{"compound": "GeY2Sb2Te7", "space_group": "P3m1, no. 156", "system": "-3% biaxial strain in the (0001) plane", "method": "rev-vdW-DF2", "(0001) out-of-plane strain [%]": 2.259}
{"compound": "PrRh3C2", "space_group": "P6/mmm, no. 191", "method": "LDA", "remark": "doubtful", "near-Fermi-level density of states (DOS, window half-width ≈ 0.2 eV) [states/eV per atom]": 1.970}
{"compound": "GaSn2", "space_group": "Fm-3m, no. 225", "method": "PBEsol", "volume per atom [Å3/atom]": 26.1}
{"compound": "NiCu5", "space_group": "P-3m1", "method": "PBEsol", "volume per atom [Å3/atom]": 11.1}